DFT results

We ran revPBE on a neutral Si antisite on the C site (Si_C) (site 1 of 2) in SiC (silicon carbide) (#186) (under +3.6% of biaxial strain in the (0001) plane, 32-atom cell, Si-rich) (remark: doubtful: it includes the strain energy of another functional's geometry) and found that its formation enthalpy is 3.21 eV. When a neutral Co antisite on the Ge site (Co_Ge) in Co2YGe2 (#139) (25-atom cell, from the pure elements) is calculated with DFT (PBEsol), the formation enthalpy is 1.92 eV.